Simulation summary

Task: estimate the HSE06+D3(BJ) result for Hf6TeSe3 (Amm2).
Answer: calculated bandgap energy 0.0 eV

Q: What does HSE06 give for CaSbNO2 (Ima2)?
A: The electron effective mass is 0.39 m₀.

Task: estimate the HISS+SOC result for TiZrSnSe6 (R3) (at the lattice parameters of HfZrSnSe6).
Answer: calculated bandgap energy 0.6 eV

Task: estimate the HSE06 result for Sc2Co3Ir (R-3m) (remark: doubtful: a missing or small moment may come from starting with too little spin, or none).
Answer: DOS within ~0.4 eV of EF 0.726 states/eV per atom and maximum zone-centre vibrational frequency of the computational cell 300.4 1/cm

Task: estimate the r2SCAN result for L12 AlCu3.
Answer: DOS within ~0.2 eV of EF 0.288 states/eV per atom and average Fermi velocity 11.18 10⁵ m/s

Task: estimate the vdW-DF-C09 result for ordered ZrS1.5Se0.5 (C2/m).
Answer: mh* (harmonic average over directions) 0.321 m₀

Task: estimate the PET-MAD-S 1.6 (machine-learned potential) result for YScCS (P63mc) (remark: without LO-TO splitting).
Answer: maximum zone-center phonon frequency (no LO-TO splitting) 584 1/cm

Task: estimate the r2SCAN result for LaGe2 (lanthanum digermanide) (I41/amd) (at the lattice parameters of LaSi2).
Answer: lowest optical phonon frequency at Γ (imaginary shown as negative) 65.08 1/cm

Task: estimate the r²SCAN-L result for ScIrCoAl (F-43m).
Answer: DOS within ~0.2 eV of EF 0.189 states/eV per atom and average Fermi velocity 3.182 10⁵ m/s

Q: What does r²SCAN+rVV10 give for RhCu2Al (P4mm)?
A: The DOS within ~0.2 eV of EF is 0.366 states/eV per atom, the average Fermi velocity is 5.145 10⁵ m/s, the Drude plasma energy ħω_p averaged over directions is 5.133 eV, the ab-plane unscreened plasma frequency is 5.641 eV, the ωp ∥ c is 3.927 eV and the product of resistivity and electron mean free path, averaged over directions is 13.08 10⁻¹⁶ Ω m².

Q: What does GFN1-xTB (tight binding) give for 4H-carborundum ((0001) biaxial strain, ε = -1.2%)?
A: The total energy per atom referenced to zero strain is 5.102 meV per atom and the average in-plane stress (tensile positive) is -6.136 GPa.

Q: What does r2SCAN give for MgZr2Rh (P4mm)?
A: The lowest optical phonon frequency at Γ (imaginary shown as negative) is 126.2 1/cm.